Calculated properties

LuNiGa2 in Cmcm (r2SCAN structure, axes a < c < b) was studied in DFT-HSE06, where its ρ₀λ product along a (constant mean free path approximation) equals 11.8 ×10⁻¹⁶ Ω m², its resistivity–mean free path product for transport along b, constant-λ approximation equals 19.2 ×10⁻¹⁶ Ω m², its resistivity–mean free path product for transport along c, constant-λ approximation equals 19.8 ×10⁻¹⁶ Ω m² and its ρλ (constant λ, from direction-averaged σ) equals 16.0 ×10⁻¹⁶ Ω m².
Within r²SCAN+rVV10, the band of the rock of AsH2 bonded to Ge (mixed with the wag of AsH2 bonded to Ge; one mode per cell) at the reacting site after the step AsH3(g) → AsH2* + H* (at two bonded surface atoms (bare Ge and bare Ge)) on otherwise H-passivated (110) surface of Ge (1.4 nm² surface cell) (remark: not checked against measurements; this method's intensities are noisy on Si and Ge, and weak ones by twofold or more; the product may have lower forms) is found to have a per-cell infrared absorption intensity for light polarized normal to the surface of 0.1 km/mol.